Task: estimate the HSE06 hybrid DFT result for a W3Ta2(11-20) slab in R-3m (film 9.0 angstroms in thickness) (remark: doubtful: it includes the strain energy of another functional's geometry).
Answer: surface energy γ 3.37 J/m²

Q: What does r2SCAN meta-GGA give for Ni3Fr2S4 in Fmmm (remark: doubtful)?
A: The electron effective mass is 1.01 m_e.

Task: estimate the PBEsol+DMFT result for Ag substituting for Ir (site 2 of 2) in V3MnIr4 in Cmmm (1 in 16).
Answer: maximum dynamically screened moment of a d shell in the paramagnetic state 2.349 μB and largest unscreened (instantaneous) d-shell local moment 2.948 μB

Q: What does r²SCAN+rVV10 give for Ga2NiCuZr8 in P422?
A: The N(E) within ~0.4 eV of E_F is 1.147 states/eV per atom and the energy of mixing ΔE_mix (reference states: Zr4NiGa and Zr4CuGa, both in space group P4/mcc) is 3.838 meV per atom.

Q: What does r2SCAN meta-GGA give for In2Mg4AsPN8 in Pm?
A: The electron effective mass is 0.25 m_e.

Q: What does N12 give for Ta2Zr in Fd-3m?
A: The N(E) within ~0.4 eV of E_F is 1.863 states/eV per atom.

Q: What does PET-OMAD-S (machine-learned potential) give for CaLaRh4In2 in P-6m2?
A: The V/N is 19.7 Å³/atom.

Task: estimate the SCAN+rVV10 result for MoIr3 in P63/mmc.
Answer: N(E) within ~0.4 eV of E_F 0.553 states/eV per atom

Q: What does HSE06 hybrid DFT give for an Al5Cu2AgCo2(010) slab in Cm (film 4.0 angstroms in thickness)?
A: The theoretical energy gap is 0.00 eV.

Task: estimate the HSE06 hybrid DFT result for the (010) surface of V3Al in Cmmm (6.4 Å film).
Answer: N(E) within ~0.2 eV of E_F 0.618 states/eV per atom

Task: estimate the r2SCAN meta-GGA result for the neutral P vacancy (VP) in Y8GeP3S4 in R-3m (32-atom supercell, referenced to the pure elements).
Answer: defect formation enthalpy ΔH_f 4.39 eV

Q: What does N12 give for the neutral Cu vacancy (VCu) in Cu2MgGeSe4 in I-42m (32-atom supercell, referenced to the pure elements)?
A: The defect formation enthalpy ΔH_f is 0.53 eV.

Task: estimate the r²SCAN+rVV10 result for a neutral Te-on-Se antisite (next to 3 Mo) in a sheet of WMo2Se3Te3 (27-atom cell) (remark: doubtful).
Answer: electron affinity χ 3.63 eV

Q: What does HSE06 hybrid DFT give for Ga at the Ge position (Ga_Ge) in ordered V2Ge0.5Si0.5N in P-6m2 (1 in every 4 substituted)?
A: The N(E) within ~0.4 eV of E_F is 0.545 states/eV per atom.

Q: What does DFT (PBEsol) give for Be4SbAsN6 in Cm?
A: The enthalpy of formation is -0.56 eV/atom.

Task: estimate the r2SCAN meta-GGA result for BaSb2B2O7 in R32.
Answer: hole conductivity effective mass (directional harmonic mean) 1.122 m_e